Formula, System, Method, Remark, Result
one HF molecule on free-standing monolayer h-BN with a triangular 16-atom hole (ten B and six N) whose 12 rim atoms are replaced by O, "the relaxed defect's two sides differ, and one is called the upper", RPBE-D3(0) on r2SCAN+rVV10 geometries, "r2SCAN+rVV10 missed its lab check on the few such cases measured; partly strain, at r2SCAN+rVV10's lattice constant; only a gas that has settled in a well meets a barrier", energy relative to the free gas (at the transition state for passing through) -0.246 eV
one He guest atom on free-standing monolayer h-BN with a double vacancy (two neighbouring atoms removed), -, r2SCAN+rVV10, r2SCAN+rVV10 missed its lab check on the few such cases measured, "energy relative to the free gas (at the transition state for passing through) 1.49 eV; adsorption energy (in its physisorption well, negative if bound) -0.014 eV; barrier to pass through the sheet from its physisorption well 1.50 eV"
one H2O molecule on free-standing graphene with a six-atom pore (one ring), -, HSE06-D3(BJ) on r2SCAN+rVV10 geometries, "r2SCAN+rVV10 missed its lab check on the few such cases measured; one such state, which may not be the lowest", energy relative to the free gas (dissociated and chemisorbed) -7.25 eV
one O2 molecule on free-standing monolayer 1H-MoS2 with one Mo vacancy, -, HSE06-D3(BJ) on r2SCAN+rVV10 geometries, "r2SCAN+rVV10 missed its lab check on the few such cases measured; one such state, which may not be the lowest", energy relative to the free gas (dissociated and chemisorbed) -1.34 eV